Computed values

SrLa2Sn2As4 (P-3m1) | r2SCAN+rVV10 | mass density: 5.82 g/cm^3 | energy above the lowest-energy combination of other phases: 58 meV/atom | cohesive energy of the solid: 4.39 eV per atom | electronic DOS g(EF): 0.02 per eV per atom
Ba2BiI (R-3m), temperature: 600, bands: hse06, doping: 20 | r2SCAN's bands fitted to HSE06's (with spin-orbit coupling) | Eg used (HSE06+SOC, < 0 for band overlap): 0.88 eV
LiCaPb (P-6m2) | r2SCAN, from the optical spectrum | Drude plasma energy ħω_p: 2.60 eV
HoPd6Ge3 (P-6m2) | a learned potential, Reuss's bound at 300 K, on a structure that the potential relaxed and DFT didn't | Reuss bulk modulus at 300 K from a machine-learning interatomic potential: 137.2 GPa